Calculated properties

amorphous oxide of In and Ga in the atomic ratio 3:1, O atom (neighbours Ga at 1.86 Å (which has 4 O), Ga at 1.90 Å (4 O), In at 2.14 Å (6 O)), quenched structure 1, no defects by r²SCAN (remark: not checked against measurements; a learned potential made the glass) → O 1s binding energy shift in the initial-state approximation, relative to the O mean in the pristine film 0.18 eV
amorphous InGaZnO₄, O atom (bonded to 2 In and 1 Ga; to 3 In and 1 Ga without the defect; 3.25 Å from the defect) at interstitial H (charge +1; as a hydroxyl; nearest metals In at 2.6 Å, In at 2.7 Å, Ga at 3.0 Å, Ga at 3.0 Å and Zn at 3.4 Å) by r²SCAN (remark: not checked against measurements; a learned potential made the glass; without the cell's charged background, about 0.2 eV higher per unit of positive charge; with the core hole its sign may differ) → O 1s binding energy shift in the initial-state approximation, relative to the O mean in the pristine film -0.34 eV, initial-state O 1s core-level shift (CLS) from the same atom's binding energy in the pristine structure -0.28 eV
amorphous In-Ga-Zn-O (In:Ga:Zn = 4:2:3), O atom (bonded to 1 In, 1 Ga and 2 Zn; 2.48 Å from the defect) at an O vacancy holding two H (charge 0; as two H on metals; the missing O was bonded to 2 In and 2 Ga; nearest metals Ga at 1.7 Å, Ga at 2.2 Å, In at 2.4 Å, In at 2.4 Å and Zn at 3.6 Å) by r²SCAN (remark: not checked against measurements; a learned potential made the glass; with the core hole its sign may differ) → O 1s binding energy shift in the initial-state approximation, relative to the O mean in the pristine film 0.41 eV, initial-state O 1s core-level shift (CLS) from the same atom's binding energy in the pristine structure -0.05 eV
amorphous oxide of In and Zn in the atomic ratio 1:1, O atom (bonded to 1 In and 3 Zn; 3.84 Å from the defect) at interstitial H (charge -1; as a hydroxyl; nearest metals Zn at 2.7 Å, In at 2.7 Å, In at 2.8 Å, Zn at 2.8 Å and In at 3.0 Å) by r²SCAN (remark: not checked against measurements; a learned potential made the glass; it may ionize in a larger cell; metals trap two of the electrons, and in HSE06 such forms are almost never as stable as charge +1; includes a lasting rearrangement of the glass; without the cell's charged background, about 0.2 eV higher per unit of positive charge; with the core hole its sign may differ) → O 1s binding energy shift in the initial-state approximation, relative to the O mean in the pristine film 0.49 eV, initial-state O 1s core-level shift (CLS) from the same atom's binding energy in the pristine structure 0.15 eV
amorphous In-Ga-Zn-O (In:Ga:Zn = 2:1:1), O atom (bonded to 2 In, 1 Ga and 1 Zn; 2.87 Å from the defect) at an O vacancy (charge +2; the missing O was bonded to 2 In and 2 Zn; nearest metals Zn at 2.2 Å, Zn at 2.4 Å, In at 2.5 Å, In at 2.7 Å and Ga at 2.9 Å) by r²SCAN (remark: not checked against measurements; a learned potential made the glass; includes a lasting rearrangement of the glass; without the cell's charged background, about 0.2 eV higher per unit of positive charge; with the core hole its sign may differ) → O 1s binding energy shift in the initial-state approximation, relative to the O mean in the pristine film 0.25 eV, initial-state O 1s core-level shift (CLS) from the same atom's binding energy in the pristine structure 0.28 eV
amorphous In-Ga-Zn-O (In:Ga:Zn = 1:4:1), O atom (bonded to 2 In, 1 Ga and 1 Zn; 3.41 Å from the defect) at interstitial H (charge -1; as a hydroxyl; nearest metals Ga at 2.4 Å, Zn at 2.5 Å, Zn at 2.5 Å, Ga at 2.8 Å and In at 3.0 Å) by r²SCAN (remark: not checked against measurements; a learned potential made the glass; it may ionize in a larger cell; metals trap two of the electrons, and in HSE06 such forms are almost never as stable as charge +1; without the cell's charged background, about 0.2 eV higher per unit of positive charge; with the core hole its sign may differ) → O 1s binding energy shift in the initial-state approximation, relative to the O mean in the pristine film -0.31 eV, initial-state O 1s core-level shift (CLS) from the same atom's binding energy in the pristine structure -0.24 eV
amorphous In-Ga-Zn-O (In:Ga:Zn = 1:1:4), O atom (bonded to 1 Ga and 2 Zn; 2.73 Å from the defect) at an O vacancy holding two H (charge +2; as one H on metal and a hydroxyl; the missing O was bonded to 4 Zn; nearest metals Zn at 2.0 Å, Zn at 2.3 Å, Zn at 2.3 Å, Zn at 2.3 Å and Zn at 3.5 Å) by r²SCAN (remark: not checked against measurements; a learned potential made the glass; without the cell's charged background, about 0.2 eV higher per unit of positive charge; with the core hole its sign may differ) → O 1s binding energy shift in the initial-state approximation, relative to the O mean in the pristine film -0.16 eV, initial-state O 1s core-level shift (CLS) from the same atom's binding energy in the pristine structure -0.01 eV
amorphous In-Ga-Zn-O (In:Ga:Zn = 3:1:2), O atom (bonded to 1 In, 1 Ga and 1 Zn; 2.87 Å from the defect) at an O vacancy (charge +2; the missing O was bonded to 1 In and 3 Zn; nearest metals Zn at 2.2 Å, In at 2.3 Å, Zn at 2.5 Å, Zn at 2.5 Å and Zn at 3.4 Å) by r²SCAN (remark: not checked against measurements; a learned potential made the glass; without the cell's charged background, about 0.2 eV higher per unit of positive charge; with the core hole its sign may differ) → O 1s binding energy shift in the initial-state approximation, relative to the O mean in the pristine film -0.20 eV, initial-state O 1s core-level shift (CLS) from the same atom's binding energy in the pristine structure 0.23 eV